Formula, Case, Theory, Remark, Minimum energy thermochemically required for the reaction at 0 K [eV]
gas-phase dissociative ionization e⁻ + SiMe3(NC4H8) → SiMe3 + NC4H8⁺ (rearranged) + 2 e⁻, ligand: pyrrolidino, B2GP-PLYP-D3(BJ)//ωB97X-D3(BJ), not checked against measurements, 9.23
ion-pair production in the gas phase (e + ReF6 → ReF5⁺ + F⁻ + e), -, PBE0-D3(BJ)//ωB97X-D3(BJ), not checked against measurements, 10.93
ion-pair production in the gas phase (e + MoSF → MoF⁺ + S⁻ + e), -, PBE0-D3(BJ)//ωB97X-D3(BJ), not checked against measurements, 10.46
the gas-phase dissociative ionization e⁻ + Zr(OEt)3 → Zr(OEt)2⁺ + OEt + 2 e⁻, -, r2SCAN-D4//ωB97X-D3(BJ), not checked against measurements; a structure keeps a stray imaginary mode, 10.56
O⁺ fragment ion production via e⁻ + TaOI → TaI + O⁺ + 2e⁻ in the gas phase, -, CCSD(T)//ωB97X-D3(BJ), not checked against measurements; a large triples correction; a ground state's spin is unsure, 21.92
dissociative ionization of gaseous Al(CF3) by electron impact yielding Al⁺ + CF3 + 2 e⁻, -, r2SCAN-D4//ωB97X-D3(BJ), not checked against measurements, 8.93
H⁺ fragment ion production via e⁻ + SiHBrI2 → SiBrI2 + H⁺ + 2e⁻ in the gas phase, -, r2SCAN-D4//ωB97X-D3(BJ), not checked against measurements, 16.98
dissociative ionization of gaseous Si(NH2)2 to Si(NH2)⁺ + NH2 + 2e⁻ by electron impact, -, ωB97M-V//ωB97X-D3(BJ), not checked against measurements, 10.97
gas-phase dissociative electron attachment e⁻ + AsH2Ph → AsHPh + H⁻, -, ωB97M-V//ωB97X-D3(BJ), not checked against measurements, 2.18
gas-phase dissociative ionization e⁻ + W(CO)5(CNMe) → W(CO)5 + CNMe⁺ + 2 e⁻, CNMe: methyl isocyanide, r2SCAN-D4//ωB97X-D3(BJ), not checked against measurements, 13.33
gas-phase ion-pair formation e⁻ + Zr(NH2)2(NMe2)2 → Zr(NH2)2(NMe2)⁺ + NMe2⁻ + e⁻, -, B2GP-PLYP-D3(BJ)//ωB97X-D3(BJ), not checked against measurements, 8.83
the gas-phase dissociative electron attachment e⁻ + GaF2Cl → GaF2 + Cl⁻, -, B2GP-PLYP-D3(BJ)//ωB97X-D3(BJ), not checked against measurements, 0.58
As(SH)⁺ + SH⁻ channel in the electron-impact ion-pair dissociation of gas-phase As(SH)2, -, ωB97M-V//ωB97X-D3(BJ), not checked against measurements, 8.39
O⁺ fragment ion production via e⁻ + SO2F → SOF + O⁺ + 2e⁻ in the gas phase, -, ωB97M-V//ωB97X-D3(BJ), not checked against measurements, 17.37
the gas-phase dissociative ionization e⁻ + Rh(acac)(chd) → Rh(chd)⁺ + acac + 2 e⁻, "acac: acetylacetonato, chd: 1,3-cyclohexadiene", B2GP-PLYP-D3(BJ)//ωB97X-D3(BJ), not checked against measurements, 10.45
gas-phase dissociative ionization e⁻ + PH2Me → PHMe + H⁺ + 2 e⁻, -, ωB97M-V//ωB97X-D3(BJ), not checked against measurements, 16.89